Calculated properties

With MACE-MPA-0 (machine-learned potential), we obtain for Zr2HfSiO8 (I-4) (under +1.5% shear between [001] and [100]) an E(ε) − E(0) of -0.008 meV/atom and a shearing stress (τ) of -0.005 GPa.

With SevenNet-0+D3(BJ) (machine-learned potential), we obtain for ordered GaSe0.75S0.25 (P3m1) ((0001) biaxial strain, ε = -2%) an E(ε) − E(0) of 6.115 meV/atom and a direction-averaged in-plane stress σip (positive for tension) of -2.156 GPa.